Computed values

According to MS2, LaPt<sub>2</sub>AlSi in P4/nmm (remark: doubtful: it includes the strain energy of another functional's geometry) has a ΔE<sub>f</sub> of -1.02 eV atom⁻¹.